Crystal & Symmetry & System & Theory & Computed widest gap in the density of states around E_F [eV] & Computed E_gap (HOMO-LUMO) [eV] \\
\hline
Ca2Cl2S & R-3m & substitutional oxygen on the sulfur site, 1 in 7 & evGW0@r²SCAN & 6.567 & 6.567 \\